Simulation summary

Ta3Nb5 (Pmmm), on the lattice of Ta3Mo5 by r2SCAN => mean density of states in a window of roughly ±0.2 eV centred on E$_{F}$ 1.247 states/eV per atom
CrWN$_{2}$ (Cm, No. 8) by AM05 => mean density of states in a window of roughly ±0.2 eV centred on E$_{F}$ 0.555 states/eV per atom, Fermi-surface average of v$_{F}$ 3.753 10⁵ m/s
Cu3PdN (Pm-3m) by PBEsol => mean density of states in a window of roughly ±0.2 eV centred on E$_{F}$ 0.098 states/eV per atom, polycrystalline shear modulus in the Voigt-Reuss-Hill approximation 74.46 GPa, polycrystalline Young's modulus (Hill) 197.7 GPa, elastic stiffness constant C$_{11}$ 330.3 GPa, elastic stiffness constant C$_{12}$ 122.0 GPa, elastic stiffness constant C$_{44}$ 59.33 GPa
RbCu$_{4}$S$_{3}$ (P4/mmm, No. 123), [110]–[001] shear strain: +1.8% by PBE+D3 => mean density of states in a window of roughly ±0.2 eV centred on E$_{F}$ 0.471 states/eV per atom, energy difference ΔE with respect to the unstrained lattice 0.424 meV atom⁻¹, shearing stress 0.408 GPa
Zn$_{2}$CrGe$_{2}$ (Imm2, No. 44) by BLYP (remark: doubtful: it relaxed to a cell whose proportions differ from the given one's by over 8%) => mean density of states in a window of roughly ±0.2 eV centred on E$_{F}$ 0.407 states/eV per atom, electron spin polarization in an energy window around E$_{F}$ 16.51 %, maximum local spin moment 3.638 μB
Sr2HfRuO6 (C2/m) by PBE => mean density of states in a window of roughly ±0.2 eV centred on E$_{F}$ 0.262 states/eV per atom, electron spin polarization in an energy window around E$_{F}$ -98.42 %, maximum local spin moment 1.451 μB
RuO$_{2}$ (P4$_{2}$/mnm, No. 136) by r2SCAN => mean density of states in a window of roughly ±0.2 eV centred on E$_{F}$ 0.485 states/eV per atom
BaAl$_{2}$PbO$_{6}$ (P4/mmm, No. 123) by MS2 => mean density of states in a window of roughly ±0.2 eV centred on E$_{F}$ 0.485 states/eV per atom